W segregated at the Σ3 (112)[11̄0] symmetric tilt grain boundary in fcc Cu, Γ = 1/0.63 atoms/nm² / r²SCAN (remark: this method missed its lab check) / solute segregation energy to the lowest-energy site from a substitutional site in bulk Cu (negative if bound): -0.21 eV